Ca4In2Ga2P3N in I4mm, tetragonal
functional: r2SCAN meta-GGA
mixing enthalpy with respect to P4mm Ca2InGaN2 and P4mm Ca2InGaP2: 48.66 meV atom⁻¹